First-principles data

At the r2SCAN+rVV10 level, a single Mo adatom on Al(111) with Ta in a quarter of its top layer (remark: the added element's arrangement is assumed) shows a shortest distance to an Al atom at the transition state of the lowest-barrier hop of 2.66 Å, an elevation above the unadsorbed surface's outermost atom at the activated state of the easiest hop of 2.02 Å and an adatom local spin magnetic moment, magnitude, by Hirshfeld analysis at the saddle of the minimum-barrier hop of 4.17 Bohr magnetons.